DFT results

Task: estimate the r²SCAN result for SrPd2InGa2 (P-3m1).
Answer: Im ε_inter at ħω = 0.5 eV 68, Im ε_inter at ħω = 0.75 eV 38, Im ε_inter at ħω = 1 eV 17, Im ε_inter at ħω = 1.25 eV 13, Im ε_inter at ħω = 1.5 eV 11 and Im ε_inter at ħω = 2 eV 11

Task: estimate the r²SCAN result for MgIrSi (Pnma).
Answer: Im ε_inter at ħω = 0.5 eV 35, Im ε_inter at ħω = 0.75 eV 28, Im ε_inter at ħω = 1 eV 15, Im ε_inter at ħω = 1.25 eV 12, Im ε_inter at ħω = 1.5 eV 15 and Im ε_inter at ħω = 2 eV 19

Q: What does r²SCAN give for TaW3Mo8 (Cmmm)?
A: The Im ε_inter at ħω = 0.5 eV is 34, the Im ε_inter at ħω = 0.75 eV is 25, the Im ε_inter at ħω = 1 eV is 24, the Im ε_inter at ħω = 1.25 eV is 24, the Im ε_inter at ħω = 1.5 eV is 28 and the Im ε_inter at ħω = 2 eV is 28.

Task: estimate the r²SCAN result for ScTiBe2Si2 (P-3m1).
Answer: Im ε_inter at ħω = 3 eV 12 and Im ε_inter at ħω = 5 eV 11

Task: estimate the r²SCAN result for NbPtAu (Cmcm).
Answer: Im ε_inter at ħω = 3 eV 19 and Im ε_inter at ħω = 5 eV 13

Task: estimate the r²SCAN result for LaScPt2Zn (I-4m2).
Answer: Im ε_inter at ħω = 3 eV 11 and Im ε_inter at ħω = 5 eV 7.1

Task: estimate the r2SCAN+rVV10 result for Ba7Bi2AsO2 (I4/mmm).
Answer: Im ε_inter at ħω = 3 eV 8.5 and Im ε_inter at ħω = 5 eV 5.8

Q: What does r²SCAN give for Rh4Ir (I4/m)?
A: The Im ε_inter at ħω = 0.5 eV is 124, the Im ε_inter at ħω = 0.75 eV is 69, the Im ε_inter at ħω = 1 eV is 57, the Im ε_inter at ħω = 1.25 eV is 54, the Im ε_inter at ħω = 1.5 eV is 49 and the Im ε_inter at ħω = 2 eV is 34.